First-principles data

Compound; Space group; Theory; Average DOS within approximately ±0.2 eV of the Fermi level [states/eV per atom]
TaV2Si6; #21; SCAN; 0.449